Simulation summary

c-In2O3, Re_In, In site type: 6 × O at mean 2.19 Å, spin polarization 0 μB at q = +4 and 1 μB at q = +3 / DD-r2SCAN + one-dimensional multiphonon theory with HSE06 coupling (remark: other routes probably dominate; depends on where the coupling is taken; such values missed their lab check badly, and real capture can be far faster) / direct multiphonon capture cross-section at 300 K (electron capture at charge +4) 3.3e-23 cm²
bare amorphous Al2O3, O atom (in CH3O; bonded to C, and to Al of the surface; accepting an H bond from O) of reacted MeOH (split into CH3O (on Al) and H (on O)), coverage 0.90 per nm² / PBEsol ΔSCF on r2SCAN+rVV10 geometries (remark: not checked against measurements; one small patch, and a learned potential made the glass; other products may be lower) / core-level O 1s binding-energy shift (relative to O bonded to H and C in gaseous MeOH) -1.77 eV
gaseous B(NMe2), name: (dimethylamido)boron / G0W0@ωB97X-D3(BJ)//ωB97X-D3(BJ) / binding energy of occupied level 1 (counted from the highest, with levels of like energy grouped) 8.7 eV / binding energy of occupied level 2 (counted from the highest, with levels of like energy grouped) 10.5 eV / binding energy of occupied level 3 (counted from the highest, with levels of like energy grouped) 14.4 eV / binding energy of occupied level 4 (counted from the highest, with levels of like energy grouped) 15.0 eV / binding energy of occupied level 5 (counted from the highest, with levels of like energy grouped) 16.4 eV / binding energy of occupied level 6 (counted from the highest, with levels of like energy grouped) 16.6 eV
bare ruthenium (0001) substrate, band of the Si-Cl stretch of Cl bonded to Si (mixed with the Ru-Si stretch of Si bonded to three Cl and Ru; one mode per cell) at the reacting site after the step SiCl4 → SiCl3* + Cl*, A_cell = 1.0 nm² / r2SCAN+rVV10 (remark: not checked against measurements; the product may have lower forms) / infrared intensity (per cell, field normal to the surface) 70 km/mol
gas-phase ligand exchange Cu(acac)2 + Si2H6 → CuH(acac) + CH3C(O)CHC(CH3)OSiH2SiH3, acac: acetylacetonate / PBE0-D3(BJ)//ωB97X-D3(BJ) (remark: not checked against measurements; the saddle lies below the separated products; a lower saddle may exist) / activation enthalpy at 298 K (from separated reactants, doublet path) 76.4 kJ/mol
diamond (C), Ge_C-Mg_C pair, total spin moment of 1 μB in the +1 charge state and 0 μB in the 0 charge state / DD-r2SCAN (remark: it has rearranged away from the named sites; such barriers missed their lab check, and real ones can be far lower) / Marcus capture barrier (hole capture at charge 0) 0.25 eV
single Pd atom adsorbed at an A-type, square-microfaceted step of Ti(0001) / GGA-PBEsol / distance to the nearest Ti atom (at the step's foot) 2.54 Å / magnitude of its Hirshfeld spin moment (at the step's foot) 0.00 μB
adsorbate-free Mo(110) surface, ordered monolayer of the carboxylic acid C8H8O2 (R-COOH → RCOO* + ½ H2, R = benzyl), coverage 4.77 molecules nm⁻², 2 per surface cell / rev-vdW-DF2 (remark: this kind of calculation missed its lab check; a carboxylate has bent over, and binds through its carbon too) / monolayer thickness (from the uncoated surface's top atom to the molecules', not counting H) 7.2 Å
HfO2 (space group Pca21, No. 29), Al_Hf-V_O pair, charge +2, spin 1/2, on the O site with 4 Hf at a mean 2.18 Å, about C1 symmetry, nucleus: Hf with 7 O at 2.01 to 2.32 Å, 2.32 Å from the atom with the most spin / HSE (remark: the electron may be partly the host's own; the isotropic part lacks core polarization) / isotropic ¹⁷⁷Hf hyperfine coupling a -7.05 MHz / axial ¹⁷⁷Hf hyperfine coupling b (A∥ = a + 2b) 0.28 MHz
an O vacancy with added H near the interface of amorphous Al2O3 on amorphous InGaZnO4, 2.5 Å into the amorphous InGaZnO4 from interface 2 / HSE (remark: one site in one model; the defect moves or rebonds away from this site; a lower state of another sort isn't counted; a lower structure may be missing; the passivant doesn't stay bonded at the defect; includes a wider rearrangement of the stack; not checked against measurements) / binding energy (positive if bound) relative to a free H atom (Fermi level at the VBM of amorphous InGaZnO4) 4.99 eV / binding energy (positive if bound) relative to a free H atom (Fermi level at mid-gap of amorphous InGaZnO4) 3.68 eV / binding energy (positive if bound) relative to a free H atom (Fermi level at the CBM of amorphous InGaZnO4) 2.37 eV
gas-phase reaction LaCp2(NHtBu) → LaCp2 + NHtBu / a collision-limit estimate on CCSD(T)//PBE0-D3(BJ) (remark: not checked against measurements; a large T1 diagnostic) / log10 of an upper bound on the high-pressure rate constant in s⁻¹ (200 °C) -21.3 / log10 of an upper bound on the high-pressure rate constant in s⁻¹ (300 °C) -14.0 / log10 of an upper bound on the high-pressure rate constant in s⁻¹ (400 °C) -8.8
clean Si(111)(2×2), adatom–rest-atom model, C atom (bonded to H and 2 C) of intact adsorbed acetylacetone (enol), coverage 0.65 × 10¹⁴ cm⁻² / PBEsol ΔSCF on r2SCAN+rVV10 geometries (remark: the real surface's full reconstruction is left out; at best metastable, as a reacted form is lower) / core-level C 1s binding energy (from the vacuum level of the adsorbate-free surface, calibrated to one measured line) 289.00 eV
individual Mn atom on the (211) surface of W / transition-state theory on PBEsol (remark: the same calculation in r2SCAN+rVV10 missed its lab check on barriers; the search for paths was incomplete; a saddle lies slightly off the traced path; the prefactor is assumed, and may be tenfold off) / rate per path of exchange with a surface atom (25 °C) 1.5e-20 s⁻¹ / rate per path of exchange with a surface atom (100 °C) 4.9e-14 s⁻¹ / rate per path of exchange with a surface atom (250 °C) 1.3e-06 s⁻¹ / rate per path of exchange with a surface atom (400 °C) 0.016 s⁻¹
2 Co atoms clustered on an α-cristobalite SiO2(101) surface having 4.9 single surface hydroxyls (one OH per Si) per nm², lowest total energy among the structures sampled, no cluster-surface reaction / GGA-PBEsol (remark: the same calculation in r2SCAN+rVV10 missed its lab check) / binding energy per atom against isolated adatoms (positive if bound) 1.45 eV / energy to detach one atom as an isolated adatom 2.90 eV / energy per atom relative to the bulk metal 3.56 eV / binding energy per atom against free atoms (positive if bound) 2.26 eV
wet-etch step in which H3PO4 in water breaks the Al-N bond of the AlN cluster model Al(OH)2(H2O)-NHAl(OH)2(H2O), plus 3 explicit H2O, etchant conc. 1 M, route beginning with attachment of the incoming group to the metal / r2SCAN-D4/SMD//B3LYP-D4 (remark: this method missed its lab check; includes the metal's uptake of water; the metal may hold too few waters; forms with a further bridge, which can be much lower, were left out) / Gibbs energy of the reactant complex relative to the separated reactants (25 °C) -38.6 kJ/mol / Gibbs energy of the first transition state relative to the separated reactants (Al-O forms, 25 °C) -19.3 kJ/mol / Gibbs energy of the product complex relative to the separated reactants (25 °C) -121.3 kJ/mol
amorphous indium gallium zinc oxide with an atomic ratio of In:Ga:Zn = 1:2:1, O atom (neighbours Ga at 1.85 Å (which has 4 O), Zn at 1.96 Å (4 O), In at 2.21 Å (6 O)), no defects, quench #7, broadening = 1 eV, energy calibrated to expt. ZnO peak / r2SCAN with half a core hole (remark: not checked against measurements; a learned potential made the glass) / peak cross-section of the O K-edge absorption (1st of 2 peaks) 1.32 Mb / peak cross-section of the O K-edge absorption (2nd of 2 peaks) 1.18 Mb
cubic O3Y2 (space group Ia-3, No. 206), Co_Y, charge +2, spin 3, on the Y site with 6 O at a mean 2.28 Å, about C1 symmetry, nucleus: O with 1 Co at 1.83 Å and 3 Y at 2.40 to 2.46 Å, 1.83 Å from the atom with the most spin / r2SCAN on HSE06 geometries (remark: a lower, rearranged state exists) / quadrupole coupling eQVzz/h of ¹⁷O -2.57 MHz / net spin on the atom (in its Voronoi cell) 0.385 electrons
rutile O2Sn, Mo_Sn, charge 0, spin 1, about C2h symmetry, nucleus: Mo with 6 O at 2.01 to 2.06 Å, part of the defect and with the most spin / HSE (remark: not checked against measurements) / quadrupole coupling eQVzz/h of ⁹⁵Mo 9.18 MHz / field-gradient asymmetry η 0.66
the gas-phase protolysis SiH(N(CH3)2)3 + HI → SiHI(N(CH3)2)2 + HN(CH3)2 / transition-state theory with Eckart tunneling on PW6B95-D3(BJ)//ωB97X-D3(BJ) (remark: the same calculation in ωB97M-V missed its lab check on rates; overstated, as the saddle lies below the reactants) / log10 of the rate constant in cm³ molecule⁻¹ s⁻¹ (100 °C, high-pressure limit) -11.9 / log10 of the rate constant in cm³ molecule⁻¹ s⁻¹ (200 °C, high-pressure limit) -12.4 / log10 of the rate constant in cm³ molecule⁻¹ s⁻¹ (300 °C, high-pressure limit) -12.7 / log10 of the rate constant in cm³ molecule⁻¹ s⁻¹ (400 °C, high-pressure limit) -12.9
ordered Ga0.875Al0.125As (space group F-43m, No. 216), Ta_Ga, ordered alloy, Wyckoff position 4a, coordinated by 4 As at an average distance of 2.46 Å / r2SCAN with HSE06 band edges (remark: spin-orbit coupling matters here, and is left out; less sure for a partly filled d or f shell; a charge may not be stable) / transition level above valence band (+2/+1) 0.24 eV / transition level below conduction band (+2/+1) 1.25 eV
gas-phase ion-pair formation e⁻ + SeMe(OSiMe3) → Se(OSiMe3)⁻ + CH3⁺ + e⁻ / CCSD(T)//ωB97X-D3(BJ) (remark: not checked against measurements) / thermochemical threshold energy at 0 K 10.29 eV
single Bi atom on freestanding pristine monolayer ZrS2 in the 1T phase / HSE06+rVV10 on r2SCAN+rVV10 geometries (remark: the same calculation in r2SCAN+rVV10 missed its lab check; may not be converged) / binding energy (at its deepest site, against the free atom, positive if bound) 0.51 eV
O vacancy near the interface of nitrided SiO2 on 4H-SiC(11-20), 2.0 Å deep in the a-SiO2 layer measured from interface 1, bonded to 2 Si / HSE (remark: one site in one model; this method missed its lab check) / effective correlation energy U (charge +1) -1.44 eV
zincblende SZn (space group F-43m, No. 216), vacancy-assisted diffusion of substitutional Ga on Zn sites, path: the lowest for long-range travel, charge -1 / r²SCAN (remark: not checked against measurements) / migration barrier at a hydrostatic volume change of -1.5% 1.586 eV / migration barrier at a hydrostatic volume change of +1.5% 1.651 eV / migration barrier at -2% biaxial strain in the (001) plane in the most favourable orientation 1.389 eV / migration barrier at +2% biaxial strain in the (001) plane in the most favourable orientation 1.533 eV / migration barrier at -1% strain under uniaxial stress along [110] in the most favourable orientation 1.545 eV / migration barrier at +1% strain under uniaxial stress along [110] in the most favourable orientation 1.605 eV
the gas-phase reaction Nb((CH3)3CN)(N(CH3)2)3 → Nb(CH3C(CH3)N)(N(CH3)2)3 + CH3 / a collision-limit estimate on r2SCAN-D4//PBE0-D3(BJ) with Lindemann falloff (remark: not checked against measurements) / log10 of an upper bound on the rate constant in s⁻¹ (300 °C, in 100 Pa of N2) -2.6
amorphous GaZnO_x (Ga/Zn = 5/1), Ga atom (with a share of the trapped electrons; neighbours O at 1.85, 1.89 and 1.94 Å; nearest metal Ga at 2.42 Å; 1.59 Å from the defect) at an O vacancy holding one H (charge -1; as H on metal; the missing O was bonded to 2 Ga and 1 Zn; nearest metals Ga at 1.6 Å, Ga at 1.6 Å, Zn at 2.3 Å, Ga at 2.9 Å and Ga at 3.1 Å) / r²SCAN (remark: a learned potential made the glass; metals trap two of the electrons) / gain of s electrons in the atom's sphere (relative to the same atom without the defect) 0.10
amorphous indium gallium zinc oxide with an atomic ratio of In:Ga:Zn = 2:3:1, In atom (bonded to 4 O and 1 H; to 6 O without the defect; 1.99 Å from the defect) at an O vacancy holding two H (charge 0; as two H on metals; the missing O was bonded to 2 In and 1 Ga; nearest metals Ga at 1.8 Å, In at 2.1 Å, In at 2.5 Å, Ga at 3.0 Å and Zn at 3.0 Å) / r²SCAN (remark: such values missed their lab check, which had only other elements; a learned potential made the glass) / quadrupole coupling C_Q of ¹¹⁵In -127 MHz / field-gradient asymmetry η 0.73
Aurivillius-phase SrBi2Ta2O9 (space group Cmc21), N on O's site, on the 8b site with 1 Ta neighbours at a mean 1.89 Å / HSE (remark: an unsure finite-size correction; the host's gap is unsure; not checked against measurements) / transition level above valence band (+5/-1) 2.00 eV / transition level below conduction band (+5/-1) 1.75 eV
gaseous Ir(SiH3)(CO)2, name: dicarbonyl(silyl)iridium / binary-encounter-Bethe (BEB) theory on G0W0 levels//ωB97X-D3(BJ) (remark: not checked against measurements) / total electron-impact ionization cross section at 70 eV 17.8 Å² / total electron-impact ionization cross section at 100 eV 17.3 Å² / total electron-impact ionization cross section at 200 eV 13.9 Å² / total electron-impact ionization cross section at 500 eV 8.25 Å² / total electron-impact ionization cross section at 1000 eV 5.03 Å²
periodic bulk crystal of FeF3 (space group R-3c), etch reaction FeF3(s) + 2 CH4(g) → FeF(CH3)2(g) + 2 HF(g) / r2SCAN+rVV10 / overall reaction energy per atom removed 5.51 eV
H–P bond scission of PH* to H* + P* over Rh(100) / harmonic transition-state theory on rev-vdW-DF2 (remark: this method missed its lab check on barriers; the saddle is mainly another motion than the bond's breaking) / log10 of the forward rate constant in s⁻¹ (200 °C) 7.4 / log10 of the forward rate constant in s⁻¹ (300 °C) 8.4 / log10 of the forward rate constant in s⁻¹ (400 °C) 9.1 / log10 of the backward rate constant in s⁻¹ (300 °C, per site at unit coverages) 4.2
SiH2Cl2 + GeH3 → SiH2Cl + GeH3Cl (abstraction, gas phase) / transition-state theory with Eckart tunneling on ωB97M-V//ωB97X-D3(BJ) / log10 of the reaction probability per collision (100 °C, high-pressure limit) -18.3 / log10 of the reaction probability per collision (200 °C, high-pressure limit) -15.3 / log10 of the reaction probability per collision (300 °C, high-pressure limit) -13.3 / log10 of the reaction probability per collision (400 °C, high-pressure limit) -11.9